Simulation summary

tetragonal Al3Ti (titanium trialuminide) (I4/mmm), Mg on the Al site (MgAl), the 4d Al site, D022 structure
functional: RPBE + defect scattering theory
remark: not checked against measurements
average residual resistivity per at.% over crystal directions, dilute limit: 3.01 μΩ cm per at.%

tetragonal Al4Ca (I4/mmm), off-center Ca_Al, the 4e Al site
functional: RPBE + defect scattering theory
remark: not checked against measurements; may depend on the cell's size
average residual resistivity per at.% over crystal directions, dilute limit: 40.9 μΩ cm per at.%

cubic NiSi2 (nickel disilicide) (Fm-3m), Pt on the Si site (PtSi)
functional: r2SCAN + defect scattering theory
remark: not checked against measurements; the real crystal may never be dilute in its defects
dilute-limit defect resistivity per at.%: 16.7 μΩ cm per at.%

orthorhombic CaSi (calcium monosilicide) (Cmcm), interstitial Ca (Ca_i)
functional: r2SCAN + defect scattering theory
remark: not checked against measurements
average residual resistivity per at.% over crystal directions, dilute limit: 44.7 μΩ cm per at.%
specific residual resistivity along the a axis (dilute limit): 41.2 μΩ cm per at.%
dilute-limit defect resistivity per at.% for current along b: 67.4 μΩ cm per at.%
residual resistivity increase per at.% of defects along [001], dilute limit: 25.6 μΩ cm per at.%